DFT results

Calculations on NiAs-type NiTe (P6_3/mmc) with PBEsol (remark: doubtful) yield an electronic density of states near the Fermi level (within about 0.4 eV) of 0.625 states/eV per atom.

With PET-MAD-S 1.6 (machine-learned potential), we obtain for Cd6S3SeTe2 (P3m1) (+3% biaxial strain in the (0001) plane) a strain energy per atom of 11.81 meV per atom and a mean biaxial stress (tension positive) of 2.080 GPa.

With EAM (force field), we obtain for TiW (Pm-3m) (-2.4% uniaxial strain along [111]) a V/N of 16.4 Å³/atom.

Calculations on HfTa2C3 (P2/m) with PBEsol yield a V/N of 11.3 Å³/atom.

Calculations on Ge5SiN8 (F-43m) (-2% biaxial strain in the (001) plane) with PBEsol yield a hole effective mass mh* harmonically averaged over directions of 0.694 m_0.

With r2SCAN, we obtain for K2CdF2Cl2 (P4/mmm) (remark: doubtful: it includes the strain energy of another functional's geometry) a formation energy from the elements of -2.32 eV/atom.

With PBEsol, we obtain for chalcopyrite ZnSiAs2 a hole effective mass mh* harmonically averaged over directions of 0.151 m_0.

Calculations on alpha-Si3N4 (P31c) (+1.2% biaxial strain in the (0001) plane) with PBE yield a strain component in the direction normal to (0001) of -0.620 %.

Calculations on CrVS4 (P-6m2) with PBE+D3(BJ) yield a formation energy from the elements of -0.90 eV/atom.

Calculations on TiSiGe (C2/m) (+2.4% biaxial strain in the (001) plane) with revTPSS (remark: doubtful: the result may have an error that comes from the set-up or the analysis) yield a strain energy per atom of 3.702 meV per atom and a mean biaxial stress (tension positive) of 5.830 GPa.

Calculations on CdCu3S2Se2 (P3m1) with PET-OMAD-S (machine-learned potential) yield an elastic stiffness coefficient c44 of 11.12 GPa.

Calculations on ScCu2InO4 (C2/m) (-2.25% biaxial strain in the (001) plane) with MACE-MPA-0 (machine-learned potential) yield a V/N of 13.5 Å³/atom.

With r2SCAN, we obtain for GeSi2 (P-3m1) (-1.2% biaxial strain in the (0001) plane) a strain energy per atom of 4.180 meV per atom and a mean biaxial stress (tension positive) of -2.712 GPa.

Calculations on LuYZrTa (Pmm2) (at 4 GPa) with PW91 yield a computed bandgap energy of 0.00 eV.

Calculations on B6O (R-3m) (-4.5% uniaxial strain along [0001], other dimensions held) with PBEsol (remark: doubtful) yield a hole effective mass mh* harmonically averaged over directions of 0.500 m_0.

Calculations on AuCuSn8 (C222) (+1% uniaxial strain along [010]) with revPBE yield an electronic density of states near the Fermi level (within about 0.2 eV) of 0.455 states/eV per atom.